First-principles data

free-standing (001) slab of polar orthorhombic (Pca21) ZrO2 with 6 cation layers, polar axis c, 1×2 cell, with 2 × (OH⁻ added on the positive face and H⁺ added on the negative face), doped with 1 Ta for Zr and 1 N for O per 53 Å² cell, dopants in the outermost cation layer at the polarization's positive face by r2SCAN on r2SCAN+rVV10 geometries (remark: the same calculation in r2SCAN+rVV10 missed its lab check; includes a lasting rearrangement of the host) → Ta dopant segregation energy from the center of the film (negative favors segregation) -1.154 eV per Ta